Calculated properties

DFT (LDA) predicts that a (11-20)-oriented surface of niccolite (NiAs) (5.4 Å thin film) has a workfunction of 5.00 eV. DFT (LDA) gives the (0001) hcp Li surface (10.2 Å thin film) a workfunction of 3.46 eV. Experimentally, Li (phase not stated) has a work function of 2.9 eV (relatively uncertain value, field emission). DFT-PBE predicts that the (11-20) Co<sub>3</sub>Ge<sub>2</sub> surface in P-6m2, no. 187 (3.9 Å thin film) has a workfunction of 4.62 eV. DFT-HSE06 gives the (110) CsCl-type ScRh surface (13.5 Å thin film) (remark: doubtful) a workfunction of 4.08 eV.